Simulation summary

bare cubic TaN(100), distorted, reaction BuPO3H2 → O2P(OH)Bu* + H* (by O-H scission, on the surface's metal atoms; BuPO3H2 = butylphosphonic acid), in-plane cell area 1.54 nm² | rev-vdW-DF2//r²SCAN+rVV10 (remark: not checked against measurements; a structure isn't fully relaxed; its electronic state is in doubt; the ideal slab's distortion is peculiar to this cell) | reaction energy with the products still adsorbed, referenced to the separated reactants -4.14 eV
Zn(C2H5)2(a) + MoO2I2(a) → Zn(C2H5)2I(a) + MoO2I(a) on a Mo(110) surface | harmonic transition-state theory on optB88-vdW//rev-vdW-DF2 (remark: the same calculation in rev-vdW-DF2 missed its lab check on barriers; only an estimate, as no saddle converged; a reactant or product has no intact minimum) | log10 of the forward reaction rate per site in s⁻¹ at unit coverages and 200 °C 0.9 | log10 of the forward reaction rate per site in s⁻¹ at unit coverages and 300 °C 2.8 | log10 of the forward reaction rate per site in s⁻¹ at unit coverages and 400 °C 4.2
non-crystalline HfO2 with 6.7 surface OH groups per square nanometer, reaction O-H* + Hf(NMe2)4 → O-Hf(NMe2)3* + HNMe2 (Hf(NMe2)4 = tetrakis(dimethylamido)hafnium) at a full inhibitor layer of (dimethylamino)trimethylsilane (bound by SiMe3(NMe2) + H* → SiC3H9* + C2H7N; 2.5 per nm²), in-plane cell area 1.19 nm² | rev-vdW-DF2//r²SCAN+rVV10 (remark: not checked against measurements; one patch of a glass that a learned potential made; the top may be a constrained point on the way into the layer) | transition-state energy relative to the separated reactants 0.91 eV | barrier height measured from the adsorbed state 1.67 eV | transition-state destabilization by the inhibitor (positive if raised), inhibited minus uninhibited surface at their respective best sites 2.58 eV
a-InGaZnO4 at a low density of 4.75 g/cm³, In atom (bonded to 5 O; 3.41 Å from the defect) at interstitial H (charge -1; as H on metal; nearest metals Ga at 1.6 Å, In at 2.6 Å, Zn at 2.7 Å, In at 3.4 Å and Ga at 3.6 Å) | LAK on r²SCAN geometries (remark: such values missed their lab check, which had only other elements; a learned potential made the glass; usually not the lowest form at this charge) | ¹¹⁵In quadrupolar coupling constant C_Q 276 MHz
beta-Si3N4 (P63/m), interstitial Au, net spin 0 μB at charge +1 and 1 μB at charge 0 | HISS (remark: such values missed their lab check) | FWHM at 0 K of the luminescence from electron capture by a centre of charge +1 0.67 eV | luminescence band width at 0 K for capture of a hole by the defect with charge 0 0.61 eV
non-crystalline Al2O3 with 7.2 surface OH groups per square nanometer, bis(cyclopentadienyl)dihydridomolybdenum adsorbed on a full inhibitor layer of (dimethylamino)trimethylsilane (bound by SiMe3(NMe2) + H* → SiC3H9* + C2H7N; 2.7 per nm²), in-plane cell area 1.11 nm² | HSE06-D3(BJ)//r²SCAN+rVV10 (remark: not checked against measurements; one patch of a glass that a learned potential made; the slab has a lower form) | molecular adsorption energy (negative if bound) -0.74 eV
amorphous In-Ga oxide (In:Ga = 1:2), Ga atom (bonded to 5 O; 3.48 Å from the defect) at an O vacancy (charge +2; the missing O was bonded to 1 In and 2 Ga; nearest metals Ga at 1.7 Å, Ga at 1.9 Å, In at 2.2 Å, In at 3.2 Å and Ga at 3.5 Å) | HSE06 on r²SCAN geometries (remark: such values missed their lab check; a learned potential made the glass; the sign means little, as η is near 1) | C_Q(⁷¹Ga) -8.2 MHz
bare W(110), reaction Mo(MeCp)(CO)2(NO) → O* + C8H7MoNO2* (Mo(MeCp)(CO)2(NO) = dicarbonyl(methylcyclopentadienyl)(nitrosyl)molybdenum) at a full inhibitor layer of bis(dimethylamino)dimethylsilane (bound by SiMe2(NMe2)2 → SiC4H12N* + C2H6N*; 1.3 per nm²), less one molecule per cell,, 1.48 nm² cell, gas at 10 Pa | transition-state theory on r²SCAN+rVV10 (remark: not checked against measurements; an upper limit; with estimated vibrations) | log10 of the reaction probability per surface collision at 250 °C 0.0
OSG network (SiCOH) of composition Si22C22O33H66 with as many CH3 groups as silicon atoms, reaction Si-O + H2O → Si-OH + H-O of one molecule with one Si-O bond, attack on Si bonded to 3 O and 1 C, cleaving one typical 1.62 Å bond to O that bridges 2 Si at 168° | rev-vdW-DF2 on r²SCAN+rVV10 geometries (remark: barely checked against measurements; the glass is a bond-switching model; probably about 0.2 eV too low, to judge by coupled cluster on molecules) | barrier height ΔE‡ relative to the infinitely separated molecule and glass 1.18 eV | reaction barrier measured from the molecule's most stable state beside the bond 1.30 eV
Si (Fd-3m), Bi on Si's site at the 90° Shockley partial, Burgers vector 1/6⟨112⟩, line along ⟨110⟩, glide plane (111), core structure: glide set, with the double-period reconstruction, one defect per 15.4 Å of line | r²SCAN (remark: this method missed its lab check) | binding energy to the dislocation (positive = attractive) at a Fermi level 0.07 eV above the VBM 0.49 eV | binding energy to the dislocation (positive = attractive) at a Fermi level 0.59 eV above the VBM 0.49 eV
2H-WSe2 (P63/mmc), N on Se's site next to N on Se's site, 2H polytype, at the measured lattice, charge 0, atom: Se with 3 W at 2.54 to 2.58 Å and 2 N at 3.21 to 3.22 Å, 3.2 Å from the defect | HSE06 ΔSCF on r²SCAN geometries (remark: such values missed their lab check, which had only other elements) | Se 3d core-level shift (CLS) referenced to the ideal bulk crystal -0.24 eV
bare TiN(100) slab, reaction MoO2Cl2 → MoO2Cl* + Cl* at a full inhibitor layer of trimethoxy(phenyl)silane (bound by SiPh(OMe)3 → SiC8H11O2* + CH3O*; 1.1 per nm²), less one molecule per cell,, in-plane cell area 1.78 nm² | r²SCAN+rVV10 | Bader charge on the reacting Ti atom in the transition state 1.86 e | Bader charge on the reacting Mo atom in the transition state 1.67 e | Bader charge on the reacting Cl atom in the transition state -0.75 e